DFT results

With r2SCAN meta-GGA, we obtain for tetragonal ScNi₁₂Sn₃ [P4/mmm, no. 123] a lowest formation energy of an AB + BA antisite defect pair of 0.10 eV. Calculations on monoclinic GaV₃O₉ [C2/c, no. 15] with r2SCAN meta-GGA yield a lowest formation energy of an AB + BA antisite defect pair of 1.56 eV.